We ran r2SCAN+rVV10 on the (010) surface of ordered CdTe<sub>0.25</sub>Se<sub>0.75</sub> (Pmm2) (terminated by CdSe over CdTe, from the bulk band edges) and found that its electron affinity χ is 4.78 eV. When the (010) surface of alpha-copper divanadate (terminated by O over CuO, from the bulk band edges) is calculated with r2SCAN meta-GGA, the electron affinity χ is 5.60 eV.